Simulation summary

pristine Rh(111), reaction [C6H5N]H* + Ru(EtCp)2 → [C6H5N]Ru(EtCp)* + EtCpH (Ru(EtCp)2 = bis(ethylcyclopentadienyl)ruthenium) at a full inhibitor layer of aniline (bound by aniline → C6H6N* + ½ H2; 3.0 per nm²), less one molecule per cell,, 0.99 nm² supercell, gas pressure 10 Pa
functional: transition-state theory on optB88-vdW//r2SCAN+rVV10
remark: not checked against measurements; an unconfirmed saddle; its electronic state is in doubt; r2SCAN+rVV10's magnetism here may be an artefact; with estimated vibrations
log10 of the forward rate constant from the adsorbed state (s⁻¹) at 250 °C: -6.6

amorphous SiO2 with 4.1×10¹⁴ OH/cm², bis(N,N'-diisopropylacetamidinato)cobalt adsorbed on a full inhibitor layer of (dimethylamino)trimethylsilane (bound by SiMe3(NMe2) + H* → SiC3H9* + C2H7N; 2.8 per nm²), less one molecule per cell,, cell footprint 1.45 nm²
functional: ωB97M-V//r2SCAN+rVV10
remark: not checked against measurements; one patch of a glass that a learned potential made; the slab has a lower form
molecular E_ads, negative for exothermic adsorption: -0.93 eV

amorphous HfO2 with 6.7×10¹⁴ OH/cm², reaction O-H* + InCp → O-In* + CpH (InCp = (cyclopentadienyl)indium) at a full inhibitor layer of (dimethylamino)trimethylsilane (bound by SiMe3(NMe2) + H* → SiC3H9* + C2H7N; 2.5 per nm²), less one molecule per cell,, cell footprint 1.19 nm²
functional: HSE06-D3(BJ)//r2SCAN+rVV10
remark: not checked against measurements; one patch of a glass that a learned potential made
apparent barrier (transition state vs. separated reactants): -0.01 eV
energy barrier with respect to the adsorbed state: 0.91 eV
ΔE_TS = E_TS(with inhibitor) − E_TS(without inhibitor), best site on each surface: 0.07 eV
ΔE_r for forming the adsorbed products from the non-interacting reactants: -0.67 eV
reaction energy from the separated reactants to the separated products: -0.14 eV

pristine Ru(0001), reaction [C6H5N]H* + Ru(acac)3 → [C6H5N]Ru(acac)2* + Hacac (Ru(acac)3 = tris(acetylacetonato)ruthenium) at a full inhibitor layer of aniline (bound by aniline → C6H6N* + ½ H2; 1.9 per nm²), cell footprint 1.57 nm²
functional: r2SCAN+rVV10
QTAIM charge of the reacting N atom at the transition state: -1.18 e
QTAIM charge of the reacting H atom at the transition state: 0.61 e
QTAIM charge of the reacting Ru atom at the transition state: 1.51 e
QTAIM charge of the reacting O atom at the transition state: -1.23 e

disordered RuO2/Ru(0001) with 3.8 OH nm⁻², a stand-in for ruthenium's native oxide, isopropoxodimethylaluminium adsorbed, 1.57 nm² supercell, gas pressure 10 Pa
functional: transition-state theory on r2SCAN+rVV10
remark: not checked against measurements; a lower, reacted state exists; one patch of a glass that a learned potential made; the adsorbed molecule has a nearly broken bond; the reference surface relaxed to a lower form
log10 θ_mol,eq (fractional, non-reactive) at 250 °C: 0.0

a-WO3 with 4.1 OH/nm² (W native oxide model), MoO2Cl2 adsorbed on a full inhibitor layer of 3-hexyne (bound by hexyne + H* → C6H11*; 2.7 per nm²), cell footprint 1.46 nm²
functional: r2SCAN+rVV10
remark: one patch of a glass that a learned potential made
d_min(O_molecule–H_inhibitor): 2.42 angstrom
height of the precursor Mo atom above the topmost heavy atom of the undisturbed layer: -0.2 angstrom
sum of the Bader net atomic charges over the adsorbed molecule: -0.01 e

bare Co(0001), bis(ethylcyclopentadienyl)ruthenium adsorbed on a full inhibitor layer of butanal (bound by butanal → C4H7O* + ½ H2; 6.1 per nm²), less one molecule per cell,, 1.47 nm² cell, gas at 10 Pa
functional: transition-state theory on rev-vdW-DF2//r2SCAN+rVV10
remark: not checked against measurements; the reference layer relaxed to a lower form; with estimated vibrations
log10 θ_mol,eq (fractional, non-reactive) at 250 °C: -10.7

pristine W(110), reaction C4H11O3Si* + H2 → Si(nBu)(OH)3 + H* at a full inhibitor layer of butyltrihydroxysilane (bound by Si(nBu)(OH)3 → SiC4H11O3* + ½ H2; 5.4 per nm²), cell footprint 1.48 nm²
functional: optB88-vdW//r2SCAN+rVV10
remark: r2SCAN+rVV10 missed its lab check on layers' densities and losses
ΔE_r for forming the adsorbed products from the non-interacting reactants: 1.15 eV
reaction energy from the separated reactants to the separated products: 2.51 eV
overall energy change from isolated reactants to isolated products (with annealing of the surface): 2.06 eV
energy of desorption of the volatile product: 1.36 eV

bare Cu(111), (benzene)(1,3-cyclohexadiene)ruthenium adsorbed, 0.88 nm² cell, gas at 10 Pa
functional: transition-state theory on r2SCAN+rVV10
log10 θ_mol,eq (fractional, non-reactive) at 250 °C: -4.7

clean TiN (100) facet, reaction [C6H6N]* + ZrCp(NMe2)3 → NMe2* + [C6H6N]Zr(C5H5)(NMe2)2* (ZrCp(NMe2)3 = (cyclopentadienyl)tris(dimethylamido)zirconium) at a full inhibitor layer of aniline (bound by aniline → C6H6N* + ½ H2; 4.5 per nm²), less one molecule per cell,, cell footprint 1.78 nm²
functional: r2SCAN+rVV10
min of the two reacting Zr-N distances at the TS: 2.90 angstrom
longer of the two reacting Zr-N distances at the TS: 3.19 angstrom
r‡(N–Ti) for the reacting atoms: 2.30 angstrom

Si(100)-(2×1) with one Si–NH2 and one Si–H per dimer and all Si–NH2 sites along the same edge of the row, reaction [C4H9S]* + MoCl5 → Cl* + [C4H9S]MoCl4 at a full inhibitor layer of butanethiol (bound by BuSH + NH2* → C4H9S* + NH3; 3.4 per nm²), less one molecule per cell,, cell footprint 1.18 nm²
functional: r2SCAN+rVV10
remark: an unconfirmed saddle
r‡(Mo–S) for the reacting atoms: 2.35 angstrom
r‡(Cl–Si) for the reacting atoms: 2.53 angstrom
r‡(Mo–Cl) for the reacting atoms: 2.47 angstrom
r‡(S–Si) for the reacting atoms: 2.87 angstrom

bare Mo(110), reaction Si(NCO)4 → Si(NCO)3* + NCO* at a full inhibitor layer of aniline (bound by aniline → C6H6N* + ½ H2; 2.6 per nm²), 1.54 nm² cell, gas at 10 Pa
functional: transition-state theory on r2SCAN+rVV10
remark: not checked against measurements; an unconfirmed saddle; with estimated vibrations
log10 of the first-order pre-exponential factor for reaction of the adsorbed species in s⁻¹ at 250 °C: 7.1
log10 of the forward rate constant from the adsorbed state (s⁻¹) at 250 °C: -7.0

OH-terminated wurtzite ZnO(0001) with a bridging hydroxyl density of 5.6 nm⁻², reaction [C6H6N]* + Ru(EtCp)2 → EtCp* + [C6H6N]Ru(EtCp) (Ru(EtCp)2 = bis(ethylcyclopentadienyl)ruthenium) at a full inhibitor layer of aniline (bound by aniline + OH* → C6H6N* + H2O; 4.9 per nm²), 1.44 nm² supercell, gas pressure 10 Pa
functional: transition-state theory on optB88-vdW//r2SCAN+rVV10
remark: not checked against measurements; a surface atom is drawn up, over an unknown barrier; from a constrained structure, not a true saddle; the polar slab has an unscreened field; with estimated vibrations
Arrhenius activation energy for reaction from the adsorbed state (250 °C): 5.51 eV
log10 of the forward rate constant from the adsorbed state (s⁻¹) at 250 °C: -39.5
log10 of the reaction probability per surface collision at 250 °C: -49.4

amorphous Si3N4 with 4.3 NH2 and 4.3 NH per nm², carrying the product of N-H* + Ru(EtCp)(NC4H4) → N-Ru(EtCp)* + pyrrole, H2 adsorbed, cell footprint 1.16 nm²
functional: transition-state theory on ωB97M-V//r2SCAN+rVV10
remark: not checked against measurements; one patch of a glass that a learned potential made; the precursor's own reaction is doubtful; the slab has a lower form
Arrhenius activation energy for molecular desorption (250 °C): 0.03 eV
lg(k_des/s⁻¹), molecular desorption, T = 150 °C: 12.6
lg(k_des/s⁻¹), molecular desorption, T = 250 °C: 12.7
lg(k_des/s⁻¹), molecular desorption, T = 350 °C: 12.7
lg(k_des/s⁻¹), molecular desorption, T = 450 °C: 12.7

OH-covered wurtzite CoO(0001) (5.7 bridging OH/nm²) as a model for the native oxide on Co, reaction [C4H9O3P]* + HfCl4 → Cl* + [C4H9O3P]HfCl3* at a full inhibitor layer of butylphosphonic acid (bound by BuPO3H2 → PC4H10O3* + H*; 2.8 per nm²), less one molecule per cell,, cell footprint 1.40 nm²
functional: optB88-vdW//r2SCAN+rVV10
remark: not checked against measurements; from a constrained structure, not a true saddle; this method nearly closes the oxide's gap
apparent barrier (transition state vs. separated reactants): -1.91 eV
energy barrier with respect to the adsorbed state: 1.07 eV

Si0.5Ge0.5(100), with OH on each dimer's Si and H on its Ge, on alternate sides of the row, MoO2Cl2 adsorbed on a full inhibitor layer of (dimethylamino)trimethylsilane (bound by SiMe3(NMe2) + H* → SiC3H9* + C2H7N; 3.3 per nm²), less one molecule per cell,, 1.22 nm² cell
functional: r2SCAN+rVV10
remark: not checked against measurements; one random arrangement of the alloy
molecular E_ads, negative for exothermic adsorption: -0.84 eV